DFT results

At the DFT-LDA level, ZrSi$_{5}$N$_{8}$ (space group I$\bar{4}$, no. 82) (+1.5% biaxial strain parallel to (001)) (remark: doubtful) shows a hole eff. mass (directional harmonic avg.) of 2.462 m_e.

According to DFT (PBEsol), Ba$_{2}$ZrPbO$_{6}$ (space group P4/mmm, no. 123) ((001) in-plane biaxial strain of +2.4%, no out-of-plane cell relaxation) (remark: doubtful) has a hole eff. mass (directional harmonic avg.) of 1.482 m_e.

At the PBE+D3(BJ) level, WSSe (space group P3m1, no. 156) (+0.75% strain applied along the [11$\bar{2}$0] axis) shows a hole eff. mass (directional harmonic avg.) of 0.710 m_e.

At the PBE+D3(BJ) level, HfSnSSe$_{3}$ (space group P3m1, no. 156) (+1% biaxial strain parallel to (0001)) shows a hole eff. mass (directional harmonic avg.) of 0.478 m_e, a strain energy E$_{s}$ of 2.032 meV atom⁻¹ and an average in-plane stress (tensile positive) of 1.353 GPa.